We ran PBEsol on the (101) surface of Nb4CoSi in P4/mcc (7.7 Å thin film) and found that its mean distance to the nearest neighbour is 2.509 Å, its distance between the film's outermost nuclei is 6.177 Å and its shortest distance between two atoms is 2.385 Å.
We ran PBEsol on the (100) surface of Si3CGe2 in I-4m2 (7.2 Å thin film) and found that its mean distance to the nearest neighbour is 2.141 Å, its distance between the film's outermost nuclei is 6.325 Å and its shortest distance between two atoms is 1.848 Å.
When the (11-20) surface of WZ AlAs (12.1 Å thin film) is calculated with PBE, the mean distance to the nearest neighbour is 2.455 Å, the distance between the film's outermost nuclei is 10.53 Å and the shortest distance between two atoms is 2.421 Å.
We ran PBE on the (11-20) surface of MgCdSe2 in P3m1 (4.3 Å thin film) and found that its mean distance to the nearest neighbour is 2.547 Å, its distance between the film's outermost nuclei is 2.652 Å and its shortest distance between two atoms is 2.521 Å.
When the (100) surface of Ag2Tl2AsCl in Pmn2_1 (6.9 Å thin film) is calculated with PBE, the mean distance to the nearest neighbour is 2.670 Å, the distance between the film's outermost nuclei is 5.646 Å and the shortest distance between two atoms is 2.426 Å.
When the (001) surface of Ni2PAsS2 in P21 (11.3 Å film) is calculated with PBE, the mean distance to the nearest neighbour is 2.245 Å, the distance between the film's outermost nuclei is 9.913 Å and the shortest distance between two atoms is 2.145 Å.
When the (10-10) surface of β-Sn3N4 (7.6 Å thin film) is calculated with PBEsol, the mean distance to the nearest neighbour is 2.014 Å, the distance between the film's outermost nuclei is 7.855 Å and the shortest distance between two atoms is 1.967 Å.
We ran PBEsol on the (110) surface of CsCl-type YRh (4.8 Å thin film) and found that its mean distance to the nearest neighbour is 2.743 Å, its distance between the film's outermost nuclei is 2.532 Å and its shortest distance between two atoms is 2.743 Å.
We ran PBEsol on the (10-10) surface of CoFe in R-3m (3.6 Å film) and found that its mean distance to the nearest neighbour is 2.380 Å, its distance between the film's outermost nuclei is 2.236 Å and its shortest distance between two atoms is 2.364 Å.
When the (001) surface of cristobalite SiO2 in P4_12_12 (8.9 Å thin film) is calculated with r2SCAN, the mean distance to the nearest neighbour is 1.583 Å, the distance between the film's outermost nuclei is 7.714 Å and the shortest distance between two atoms is 1.513 Å.
When an ultrathin sheet of 6H-PbI2 (3-layer-thick film) is calculated with PBE+D3(BJ), the mean distance to the nearest neighbour is 3.241 Å, the height between the outermost atoms is 17.81 Å and the mean spacing of the layers is 7.006 Å.
We ran LDA on the (010) surface of CoNiSi2 in Pmn2_1 (5.1 Å thin film) and found that its mean distance to the nearest neighbour is 2.239 Å, its distance between the film's outermost nuclei is 4.264 Å and its shortest distance between two atoms is 2.232 Å.
When the (11-20) surface of Ge7C in P3m1 (5.7 Å thin film) is calculated with PBEsol, the mean distance to the nearest neighbour is 2.270 Å, the distance between the film's outermost nuclei is 4.782 Å and the shortest distance between two atoms is 1.560 Å.
When the (10-10) surface of TaV2Nb3N6 in P-62m (8.7 Å thin film) is calculated with PBE, the mean distance to the nearest neighbour is 2.075 Å, the distance between the film's outermost nuclei is 7.186 Å and the shortest distance between two atoms is 1.943 Å.
When the (110) surface of SnTiO4 in I4_1md (7.1 Å thin film) is calculated with PBE, the mean distance to the nearest neighbour is 1.923 Å, the distance between the film's outermost nuclei is 6.719 Å and the shortest distance between two atoms is 1.823 Å.
We ran PBEsol on the (100) surface of InGaAlAs3 in Imm2 (4.1 Å thin film) and found that its mean distance to the nearest neighbour is 2.439 Å, its distance between the film's outermost nuclei is 2.713 Å and its shortest distance between two atoms is 2.400 Å.
We ran PBE on the (10-10) surface of hcp Ni in P63/mmc (8.6 Å film) and found that its mean distance to the nearest neighbour is 2.436 Å, its distance between the film's outermost nuclei is 6.934 Å and its shortest distance between two atoms is 2.412 Å.
We ran r2SCAN on the (100) surface of HfSnO4 in C2/m (15.8 Å film) and found that its mean distance to the nearest neighbour is 2.046 Å, its distance between the film's outermost nuclei is 13.94 Å and its shortest distance between two atoms is 2.029 Å.
When the (101) surface of Cu2GeSe4 in I-42m (14.3 Å film) is calculated with PBEsol, the mean distance to the nearest neighbour is 2.327 Å, the distance between the film's outermost nuclei is 13.29 Å and the shortest distance between two atoms is 2.260 Å.
When the (11-20) surface of In2Ga2As3Sb in R3m (4.2 Å thin film) is calculated with PBEsol, the mean distance to the nearest neighbour is 2.505 Å, the distance between the film's outermost nuclei is 2.886 Å and the shortest distance between two atoms is 2.405 Å.
When the (110) surface of tetragonal SiS2 in I-42d (7.8 Å thin film) is calculated with PBEsol, the mean distance to the nearest neighbour is 2.070 Å, the distance between the film's outermost nuclei is 7.365 Å and the shortest distance between two atoms is 1.947 Å.
When a sheet of GaAlTe2 in P3m1 (2 layers) is calculated with PBE+D3(BJ), the mean distance to the nearest neighbour is 2.583 Å, the height between the outermost atoms is 13.43 Å and the mean spacing of the layers is 8.370 Å.
We ran PBEsol on the (001) surface of rutile GeO2 in P4_2/mnm (7.2 Å thin film) and found that its mean distance to the nearest neighbour is 1.841 Å, its distance between the film's outermost nuclei is 6.124 Å and its shortest distance between two atoms is 1.807 Å.
We ran PBEsol on the (100) surface of HfNi2Si2 in I4/mmm (3.7 Å film) and found that its mean distance to the nearest neighbour is 2.310 Å, its distance between the film's outermost nuclei is 2.377 Å and its shortest distance between two atoms is 2.217 Å.
When the (11-20) surface of ZrTiN2 in P-6m2 (9.2 Å film) is calculated with PBE, the mean distance to the nearest neighbour is 2.097 Å, the distance between the film's outermost nuclei is 7.788 Å and the shortest distance between two atoms is 1.973 Å.
We ran r2SCAN+D3(BJ) on a sheet of BiSbTe3 in R3m (1 layer) and found that its mean distance to the nearest neighbour is 3.053 Å, its height between the outermost atoms is 7.471 Å and its lattice constant a is 4.316 Å.
We ran r2SCAN+rVV10 on an ultrathin sheet of CrOCl in Pmmn (3-layer-thick film) and found that its mean distance to the nearest neighbour is 2.088 Å, its height between the outermost atoms is 20.47 Å and its mean spacing of the layers is 7.704 Å.
We ran PBEsol on the (11-20) surface of Cr3TaCN3 in P3m1 (4.1 Å thin film) (remark: doubtful) and found that its mean distance to the nearest neighbour is 1.920 Å, its distance between the film's outermost nuclei is 2.888 Å and its shortest distance between two atoms is 1.840 Å.
We ran PBEsol on the (110) surface of YScN2 in P4/mmm (7.0 Å thin film) and found that its mean distance to the nearest neighbour is 2.251 Å, its distance between the film's outermost nuclei is 4.740 Å and its shortest distance between two atoms is 2.164 Å.
When the (010) surface of Ni3P2Cl2 in C2/m (4.7 Å thin film) is calculated with PBE, the mean distance to the nearest neighbour is 2.213 Å, the distance between the film's outermost nuclei is 3.978 Å and the shortest distance between two atoms is 2.145 Å.
We ran PBE on the (10-10) surface of TiMoN2 in P-3m1 (7.4 Å thin film) and found that its mean distance to the nearest neighbour is 2.081 Å, its distance between the film's outermost nuclei is 6.187 Å and its shortest distance between two atoms is 1.991 Å.
We ran PBE+D3(BJ) on an ultrathin sheet of Ta2Nb2SSe7 in Cm (1L nanosheet) and found that its mean distance to the nearest neighbour is 2.551 Å, its height between the outermost atoms is 3.380 Å, its lattice constant a is 6.851 Å and its lattice constant b is 11.87 Å.